DFT results

Task: estimate the PBE0-D3(BJ)/SMD//B3LYP-D4 result for the aqueous cleavage of the Ga-P bond of Ga(OH)2(H2O)-PH2 (a cluster model of GaP) by water (no further explicit waters, etchant at 1 mol/L, hydrolysis) (remark: this method missed its lab check; the change with temperature is unreliable; the metal has fewer neighbors than in many solids, so may react far more easily than its film; the metal may hold too few waters; ωB97M-V's barriers on metals are below measured ones).
Answer: log10 of the pseudo-first-order Eyring rate constant per bond in s⁻¹ at 80 °C in pure water 1.8 and log10 of the pseudo-first-order Eyring rate constant per bond in s⁻¹ at 160 °C in pure water 2.9